DFT results

formula & symmetry & case & functional & remark & result \\
\hline
free-standing (0001) La2O3 slab (hexagonal, P-3m1) comprising 6 cation layers & - & indexed on a 3.9 × 3.9 × 6.1 Å cell, 2×2 cell, bare, 1 Al for La per 53 Å² cell, dopants in the middle layers & r2SCAN+rVV10 & not checked against measurements & solution energy (taking up corundum and giving off hexagonal La2O3) 1.449 eV per Al; doping-induced change in vacuum-level offset (absolute value) 0.56 eV \\
near-interface V_O in a HfO2/SiO2/Si(110) heterostructure & - & in a-SiO2, 1.9 Å from the Si(110)/SiO2 interface (top Si face, interface 1), site bonded to 2 Si & r2SCAN & one site in one model; shallow levels aren't counted & equilibrium charge state for any Fermi level position in the Si gap 0.00 e \\
Pca2₁ Hf0.5Zr0.5O2 with 12.5% Gd on cation sites and 6.25% F on anion sites & - & fully relaxed, one Hf14Zr14Gd4O60F4 special quasirandom structure (SQS), single-domain, x_1 along the long axis and x_3 along P, with P referenced to fluorite & r2SCAN+rVV10 & not checked against measurements & C44 85 GPa; C55 84 GPa; C66 116 GPa \\
fully passivated Ge(100)-2×1 with one SH on each dimer atom along one side of the row and one H on each along the other & - & band of the umbrella of CH3 bonded to Si (3 modes per cell) at the reacting site after the step S-H* + SiMe3(NMe2) → S-SiMe3* + HNMe2, 1.3 nm² surface cell & PBEsol & not checked against measurements; the product may have lower forms & IR band intensity per simulation cell (electric field along the surface normal) 14 km/mol \\
porous organosilicate glass (SiCOH) with two methyl groups to three Si (modelled as Si27C18O45H54) & - & reaction Si-CH3 + HBr → Si-Br + CH4 of one molecule with one Si-CH3 bond, at one 1.84 Å bond picked as typical, with the attacked Si bonded to 3 O and 1 C, and the leaving C to 3 H and 1 Si at angles of 110°, 110° and 112° to the bond, at the transition state & r2SCAN+rVV10 & the glass is a bond-switching model & imaginary-mode wavenumber with the rest of the host held rigid 219 cm-1; Si–C distance (attacked atom to leaving atom) 2.28 Å; Si–Br_mol distance at the attacked Si 2.93 Å; interatomic distance between the reacting molecule's Br and the migrating H 2.05 Å; distance between the leaving C and the transferred H 1.20 Å \\
non-crystalline ZnSnO3 & - & reaction Zn-O + NH3 → Zn-NH2 + H-O of one molecule with one Zn-O bond, at one 1.96 Å bond picked for a low product, with the attacked Zn bonded to 4 O, and the leaving O to 3 Zn and 1 Sn at angles of 98°, 109° and 148° to the bond & r2SCAN on r2SCAN+rVV10 geometries & not checked against measurements; a learned potential made the glass; other bonds change too; the search is unsure in glasses with a metal; includes a lasting rearrangement of the glass & energy of the unreacted molecule adjacent to the bond vs. the isolated molecule and guest-free glass 0.85 eV \\
monoclinic ZrO2 & P21/c & C on O's site next to N on O's site, charge +2, spin 1/2, on the O site with 3 Zr at a mean 2.09 Å and the O site with 3 Zr at a mean 2.09 Å, about C1 symmetry, nucleus: Zr with 5 O at 2.06 to 2.18 Å, 1 N at 2.28 Å and 1 C at 2.29 Å, 2.29 Å from the atom with the most spin & PBEsol on HSE06 geometries & hardly checked against measurements for such a metal; the orbital term is left out, and may be large; the isotropic part lacks core polarization & b(⁹¹Zr) (axial hf coupling, A∥ = a + 2b) -15.6 MHz \\
HCHO* → HCO* + H* on Ir(111) precovered with 7.8 Cl/nm² & - & supercell area of 1.03 nm² & harmonic transition-state theory on rev-vdW-DF2 & this method missed its lab check on clean surfaces' barriers; the layer rearranges into a higher form than its reference, and a lower one may exist; an adsorbed state may be short-lived; the search may have missed a lower arrangement of the layer & log₁₀ of the forward rate constant k_f (s⁻¹) at 200 °C 10.2; log₁₀ of the forward rate constant k_f (s⁻¹) at 300 °C 10.6; log₁₀ of the forward rate constant k_f (s⁻¹) at 400 °C 10.9 \\
diamond (C) & - & substitutional Mg dopant next to the H interstitial, charge 0, spin 1/2, about Cs symmetry, nucleus: C with 4 C at 1.50 to 1.60 Å and 1 Mg at 2.01 Å, 1.53 Å from the atom with the most spin, mean of 2 alike & r2SCAN on HSE06 geometries & - & spin density integrated over the atom's Voronoi cell 0.001 electrons \\
In-Ga-Zn oxide (amorphous, 3:2:1 metal atomic ratio) & - & O atom (bonded to 1 Ga and 3 Zn; 3.93 Å from the defect) at interstitial H (charge -1; as H on metal; nearest metals Zn at 1.7 Å, Zn at 1.8 Å, Ga at 3.1 Å, Zn at 3.1 Å and Ga at 3.2 Å) & r2SCAN & such values missed their lab check; a learned potential made the glass; usually not the lowest form at this charge & C_Q (e²qQ/h) of ¹⁷O -2.14 MHz; η_Q 0.61 \\
amorphous Ti72N18O10 & - & melt-quenched & r2SCAN on PBEsol geometries & a learned potential made the glass & DOS(E_F) 0.77 states/(eV atom) \\
CuAl2 & I4/mcm & cleavage on the (100) plane, C16, cut sharing the atoms of one plane between the two halves, Al outermost on each & r2SCAN & this cut was chosen for its relaxed work, and a flat one may break fewer bonds & rigid-body separation energy E_sep at a crack opening of 1.05 Å 1.614 J/m²; rigid-body separation energy E_sep at a crack opening of 1.4 Å 2.114 J/m²; rigid-body separation energy E_sep at a crack opening of 1.9 Å 2.578 J/m²; rigid-body separation energy E_sep at a crack opening of 2.6 Å 2.957 J/m²; rigid-body separation energy E_sep at a crack opening of 3.6 Å 3.192 J/m²; ideal work of separation (rigid, fully separated) 3.314 J/m² \\